Calculated properties

| Compound | Symmetry | System | Theory | Remark | net magnetic moment μ [Bohr magnetons per atom] |
|---|---|---|---|---|---|
| Fe1 Ga3 Pt2 U3 | No. 174 | - | PBEsol | doubtful | 0.47 |
| Co1 Fe1 Te4 | No. 10 | freestanding sheet, 2 layers thick | r2SCAN | - | 0.32 |
| Fe2Pd8Sb | C2/m | (100) surface, 13.3 Å film | PBEsol | - | 0.74 |
| Gd1 Os2 Si2 | No. 139 | (100) facet, 8.3 Å thin film | HSE06 | - | 1.41 |
| LiCrSe2 | R-3m | - | HSE06 | - | 0.75 |
| K3ReH6 | Fm-3m | - | TASK | - | 0.20 |
| CoNi3Cu2 | P-3m1 | - | HSE12s | - | 0.84 |
| Co1 Pt1 | No. 129 | (100) facet, 10.7 Å thin film | PBEsol | - | 1.08 |
| Cu1 Ni4 Rh3 | No. 65 | - | PBEsol | doubtful | 0.18 |
| neodymium oxysulfide (Nd2O2S) | No. 164 | - | HSE06 | - | 1.20 |
| Fe5CoNi4 | P4/mmm | (110) surface, 3.5 Å film | r2SCAN | - | 2.03 |
| Eu1 Ge1 Pt1 | No. 198 | (001) facet, 9.7 Å thin film | r2SCAN | - | 2.34 |
| Au1 Co1 Na2 O4 | No. 38 | (010) facet, 7.2 Å thin film | HISS | not the ground state | 0.25 |
| MnAu2Ag | I-4m2 | (100) surface, 6.0 Å film | r2SCAN | - | 1.17 |
| Cs2 F6 Tl1 V1 | - | (110) surface slab, roughly 13 Å in thickness, outermost F sites occupied by Cl | r2SCAN | - | 0.20 |
| RuIr4Co3 | P4/mmm | (110) surface, 5.6 Å film | r2SCAN+rVV10 | doubtful | 0.92 |
| Co2 Ni1 | No. 141 | (101) facet, 10.3 Å thin film | r2SCAN | - | 1.49 |
| Cr1 F8 Mn2 Sr1 | No. 65 | (100) facet, 7.0 Å thin film | r2SCAN+rVV10 | not the ground state | 1.17 |
| Al1 Mn1 Pt2 | - | (110) surface slab, roughly 12 Å in thickness, outermost Al sites occupied by Ga | r2SCAN | - | 1.12 |
| MnSiGe | Fmm2 | - | PBEsol+SOC | - | 0.32 |
| Co7 Ga3 | No. 12 | (100) facet, 11.3 Å thin film | PBEsol | doubtful: the cells may differ in a second way, such as a distortion that only some of them made, so their differences needn't come from the stated change | 0.83 |
| double perovskite Y2CoMnO6 | - | (010) facet, 5.6 Å thin film | r2SCAN | - | 0.60 |
| Ca1 Ge2 Ir1 Mn1 | No. 119 | - | rVV10 | - | 0.52 |
| ordered MnAs0.5Sb0.5 | No. 187 | - | PBEsol+SOC | - | 1.65 |